compound & case & method & remark & stable charge state with the Fermi level at the VBM of monolayer MoS2 [e] & ground-state defect charge q with εF at the monolayer MoS2 conduction-band minimum [e] \\
\hline
vacant S site near the interface between a monolayer of MoS2 and its h-BN overlayer & 1.5 Å into the monolayer MoS2 from interface 2, at a site bonded to 3 Mo & HSE06+D3(BJ) & one site in one model; shallow levels aren't counted; includes a wider rearrangement of the stack; a broken-symmetry spin state & 1 & -1 \\